First-principles data

1. hexagonal RuBr$_3$ in P6$_3$/mcm, no. 193, neutral Cu interstitial, 24 atoms per supercell: HSE12s density of states N(E) averaged over approximately E$_F$ ± 0.4 eV 0.159 states/eV per atom
2. orthorhombic InGaNSb in Pmn2$_1$, no. 31: LDA density of states N(E) averaged over approximately E$_F$ ± 0.4 eV 0.175 states/eV per atom
3. Zr5Sb3 in P63/mcm: LDA density of states N(E) averaged over approximately E$_F$ ± 0.4 eV 0.877 states/eV per atom
4. orthorhombic Sc$_5$Pd$_2$As in Fmmm, no. 69: rMS-RPBEl density of states N(E) averaged over approximately E$_F$ ± 0.4 eV 0.845 states/eV per atom
5. orthorhombic Au$_8$Ag$_3$Ga$_2$ in Cmmm, no. 65: HSE06 density of states N(E) averaged over approximately E$_F$ ± 0.4 eV 0.267 states/eV per atom
6. tetragonal MgNbGa$_2$ in P4/mmm, no. 123, Mg-site Cd, 1 of 8 replaced: PBEsol density of states N(E) averaged over approximately E$_F$ ± 0.4 eV 0.566 states/eV per atom
7. Ba2Au4ZnGa3 in C222, Al substituting for Ga (4-fold site), 1 in 9: PBEsol density of states N(E) averaged over approximately E$_F$ ± 0.4 eV 0.537 states/eV per atom
8. monoclinic Zr$_2$TaNb$_2$Fe in C2/m, no. 12: HSE06 density of states N(E) averaged over approximately E$_F$ ± 0.4 eV 0.576 states/eV per atom